Computed values

Task: estimate the r2SCAN result for W substituting for Nb (site 2 of 2) in a sheet of Nb2Mo3Se10 (1 in 4).
Answer: D(E) averaged from about 0.4 eV below to about 0.4 eV above EF 0.314 states/eV per atom

Q: What does LDA give for Sn7Ge6Si3 (P3m1)?
A: The D(E) averaged from about 0.4 eV below to about 0.4 eV above EF is 0.155 states/eV per atom.

Task: estimate the r2SCAN result for Se replacing Te (Se_Te) in Hf3Te2 (I4/mmm, No. 139) (site fraction 1/10).
Answer: D(E) averaged from about 0.4 eV below to about 0.4 eV above EF 0.494 states/eV per atom

Q: What does AM05 give for Cu substituting for Rh in Ru5Rh2Al7 (P2/m) (1 in 4)?
A: The D(E) averaged from about 0.4 eV below to about 0.4 eV above EF is 0.573 states/eV per atom.

Q: What does PBEsol give for a nanosheet of SnZrTeS3?
A: The D(E) averaged from about 0.4 eV below to about 0.4 eV above EF is 0.181 states/eV per atom.

Q: What does LDA give for Ti4O5 (I4/m, No. 87)?
A: The D(E) averaged from about 0.4 eV below to about 0.4 eV above EF is 0.489 states/eV per atom.

Task: estimate the vdW-DF-cx result for a neutral S vacancy in V4AuC2S (P-6m2) (32-atom cell).
Answer: D(E) averaged from about 0.4 eV below to about 0.4 eV above EF 0.669 states/eV per atom

Task: estimate the HSE06 result for Bi replacing Ge (Bi_Ge) in PtCuSrGe2 (I-4m2, No. 119) (site fraction 1/10).
Answer: D(E) averaged from about 0.4 eV below to about 0.4 eV above EF 0.326 states/eV per atom

Task: estimate the r2SCAN+SOC result for Ta replacing Hf (Ta_Hf) (next to 3 N) in Zr3Hf3CN3 (Cm, No. 8) (site fraction 1/9).
Answer: D(E) averaged from about 0.4 eV below to about 0.4 eV above EF 0.412 states/eV per atom

Task: estimate the r2SCAN result for ordered Mg2IrGe0.5Si0.5 (P-6m2, No. 187).
Answer: D(E) averaged from about 0.4 eV below to about 0.4 eV above EF 0.255 states/eV per atom

Task: estimate the HSE06 result for Fe replacing Ir (Fe_Ir) in Cu3Au-type Ir3Ta (site fraction 1/24).
Answer: D(E) averaged from about 0.4 eV below to about 0.4 eV above EF 0.226 states/eV per atom

Q: What does r2SCAN give for a neutral Nb interstitial in NbMoSe4 (R3m) (24-atom cell) (remark: doubtful: the average over energy may be far from the value at the Fermi level itself, and can even change the other way)?
A: The D(E) averaged from about 0.4 eV below to about 0.4 eV above EF is 0.406 states/eV per atom.